Simulation summary

Measurements on CuGaSe2 (I-42d) find an electron affinity of 4 eV. Within HSEsol, the (110) surface of chalcopyrite CuGaSe2 (I-42d) (10.1 Å film) is found to have a CBM depth below vacuum of 4.1 eV.

Within SevenNet-l3i5 (machine-learned potential), the point defect Nb(V) in MoVS3Se (P3m1, No. 156) (1/4 substitution) (remark: doubtful: it includes the strain energy of another functional's geometry) is found to have a substitution energy E_sub of -0.2 eV.